Computed values

crystal & space group & case & method & remark & result \\
\hline
amorphous AlN & - & one N2 molecule, at one cell's lowest site, centred 2.27 Å from the nearest atom of the undisturbed glass, closest contact N to Al 2.11 Å & r2SCAN on r2SCAN+rVV10 geometries & not checked against measurements; a learned potential made the glass; for the intact gas, which may also react with the glass; the gas is partly an ion, which semilocal DFT favours & solution energy (from the free gas, negative if bound) 3.35 eV \\
Ti2AlN & P6_3/mmc & hydrogen trapped by the aluminum vacancy, H adjacent to 3 Ti, relative to the defect-free crystal and gas-phase H2, pure Al as reservoir for the removed Al & DFT (r2SCAN) & not checked against measurements & solution energy (without zero-point energy) 2.13 eV; solution energy (with zero-point energy) 2.21 eV \\